First-principles data

In₂AuPd₅ (space group Pbam); DFT-r2SCAN; resistivity times mean free path along worst axis 18.4 ×10⁻¹⁶ Ω m²
Ga₇Sr₂Si (space group P4̄m2); DFT-r2SCAN; volume 20.9 Å³/atom
Sn₃Pt₄PdSr₂ (space group P4̄m2); DFT-r2SCAN; energy of formation -0.77 eV/atom
Ni₂YLaB₂N₂ (space group P4mm); DFT-r2SCAN; interband ε2 (3 eV) 8.3; interband ε2 (5 eV) 5.2